{"formula": "4H-ZnS", "case": "-2.25% biaxial strain in the (0001) plane, other dimensions held", "xc": "PET-OMat-S (machine-learned potential)", "elastic strain energy [meV/atom]": 11.28, "mean in-plane stress (negative in compression) [GPa]": -4.152}
{"formula": "rock-salt KCl", "sg": "Fm-3m", "case": "-1.2% biaxial strain in the (001) plane", "xc": "MACE-MPA-0 (machine-learned potential)", "elastic strain energy [meV/atom]": 1.113, "mean in-plane stress (negative in compression) [GPa]": -0.469}
{"formula": "SnZnCSe", "sg": "I212121", "case": "+0.75% uniaxial strain along [010]", "xc": "PBE+D3", "elastic strain energy [meV/atom]": 0.201, "σ (uniaxial, tension positive) [GPa]": 0.511}
{"formula": "c-BP", "case": "-3% biaxial strain in the (111) plane", "xc": "DFT (PBE)", "elastic strain energy [meV/atom]": 31.14, "mean in-plane stress (negative in compression) [GPa]": -15.03}
{"formula": "HfGe4SiN8", "sg": "R3m", "case": "-1.6% biaxial strain in the (10-10) plane", "xc": "SevenNet-0 (machine-learned potential)", "elastic strain energy [meV/atom]": 5.986, "mean in-plane stress (negative in compression) [GPa]": -5.737}
{"formula": "sodium tungsten nitride (Na3WN3)", "sg": "Cc", "case": "+0.5% biaxial strain in the (010) plane", "xc": "MACE-MPA-0 (machine-learned potential)", "elastic strain energy [meV/atom]": 0.102, "mean in-plane stress (negative in compression) [GPa]": 0.120}
{"formula": "Sn2HfSSe5", "case": "ultrathin sheet, -0.75% biaxial strain in its plane", "xc": "MACE-MPA-0 (machine-learned potential)", "elastic strain energy [meV/atom]": 1.101, "avg. in-plane σ2D (tension > 0) [N/m]": -0.564}
{"formula": "Ti3W2Al11 intermetallic", "sg": "P4mm", "case": "-0.8% uniaxial strain along [110]", "xc": "EAM (force field)", "elastic strain energy [meV/atom]": 0.324, "σ (uniaxial, tension positive) [GPa]": -0.772}
{"formula": "Ge2TeSe", "sg": "Pmc21", "case": "-2.4% uniaxial strain along [100]", "xc": "rev-vdW-DF2", "remark": "doubtful", "elastic strain energy [meV/atom]": 2.117}
{"formula": "HfSn2Se6", "case": "sheet, +1.5% biaxial strain in its plane", "xc": "PET-MAD-S 1.6 (machine-learned potential)", "elastic strain energy [meV/atom]": 4.520, "avg. in-plane σ2D (tension > 0) [N/m]": 1.113}
{"formula": "hafnium titanium oxide (HfTiO4)", "sg": "P21/c", "case": "+4.5% shear strain between [001] and [010]", "xc": "SevenNet-l3i5+D3(BJ) (machine-learned potential)", "elastic strain energy [meV/atom]": 12.97, "shear stress τ [GPa]": 8.002}
{"formula": "Lu2ScIn9 intermetallic", "sg": "P-3m1", "case": "-0.8% biaxial strain in the (11-20) plane", "xc": "PET-OMAD-S (machine-learned potential)", "elastic strain energy [meV/atom]": 0.841, "mean in-plane stress (negative in compression) [GPa]": -0.758}